Computed values

According to r2SCAN, a lanthanum-on-hafnium substitution paired with an oxygen vacancy in ordered Hf0.5Zr0.5O2 (space group Pc, no. 7) (ordered phase of the alloy, minimum-energy defect configuration at each q) (remark: not checked against measurements) has a lowest eigenvalue of the elastic dipole tensor in charge state -1, with the Fermi level at the VBM (positive for lattice expansion) of 9.8 eV, an elastic dipole P_mid (intermediate eigenvalue, positive for outward expansion of the crystal), charge -1, EF = VBM of 14.9 eV and a largest elastic dipole eigenvalue at charge -1, Fermi energy at the valence-band maximum (positive if the lattice expands) of 17.5 eV.